First-principles data

Task: estimate the PBEsol result for Lu3Y2GaN6 (P-6m2).
Answer: computed energy gap 1.00 eV

Task: estimate the PBEsol result for ZrNiGe half-Heusler (under biaxial strain of +3% in the (001) plane).
Answer: computed Eg (direct) 0.867 eV

Task: estimate the r2SCAN+rVV10 result for PdAu2In4 (R-3m).
Answer: E_f -0.33 eV/atom

Q: What does HSE06 give for Ta3Ni (P4/mmm)?
A: The V/N is 16.2 Å^3/atom.

Task: estimate the HSE06 result for CdGeBi2 (I-42d).
Answer: V/N 34.8 Å^3/atom

Task: estimate the r²SCAN result for HfNb3PdIn (P1).
Answer: V/N 18.4 Å^3/atom

Q: What does HSE06 give for RbK2ReO4 (I-4) (at 10 GPa)?
A: The computed energy gap is 3.75 eV.

Task: estimate the HSE06 result for SrAu2CuGe (Imm2).
Answer: computed energy gap 0.00 eV